Computed values

HSE06 predicts that BaSr3O4 in Pm-3m has a computed smallest direct gap of 3.91 eV, a computed band gap in the presence of spin-orbit coupling of 3.79 eV, a volumetric mass density of 5.29 g/cm^3 and an E$_{hull}$ (compound itself excluded from the hull) of 40 meV atom⁻¹.
HSE06 predicts that AcO$_4$V in P2$_1$/c has a computed smallest direct gap of 5.39 eV.